crystal & system & functional & remark & result \\
\hline
gas-phase reaction OsO2 → OsO + O & - & ωB97M(2)//PBE0-D3(BJ) & not checked against measurements; spin-orbit coupling is treated only roughly; a ground state's spin is unsure & bond dissociation energy at 298 K (as an enthalpy) 649.6 kJ/mol \\
gas-phase reaction PtO2 → PtO + O & - & rev-vdW-DF2//PBE0-D3(BJ) & not checked against measurements & ΔH$_{r}$(T = 298 K) 535.9 kJ/mol \\
interstitial H in amorphous In-Ga-Zn oxide (In:Ga:Zn = 3:2:1) & charge -1, with H bonded to In at 1.80 Å, and 2.49 Å from the nearest O & r2SCAN meta-GGA & a learned potential made the glass; this method's wavenumbers just missed their lab check & highest harmonic vibrational frequency of H 1488 cm⁻¹; Bader charge of H -0.41 e \\
sapphire (Al$_{2}$O$_{3}$) & interstitial Au, net spin 1 μB at charge 0 and 0 μB at charge -1 & r2SCAN meta-GGA & one charge is never the lowest (negative U); such barriers missed their lab check, and real ones can be far lower & classical barrier to electron trapping by the defect in charge state 0, from configuration-coordinate curves 0.55 eV; nonradiative electron capture barrier in the Marcus approximation, charge state 0 before capture 0.19 eV; Marcus barrier for hole capture in charge state -1 1.63 eV \\